Computed values

Crystal, System, Method, N-H bond length of the most positive H [Å], Zero-point energy [kJ/mol], Coordination number of Cu
aqueous [Cu(C3H4N2)3]⁺, "trigonal planar, singlet, ligand bound by 3 ring N, protonated at ring N ×3; ligand, in any protonation state: imidazole", B3LYP-D4/C-PCM with no outer waters, 1.018, 574.8, 3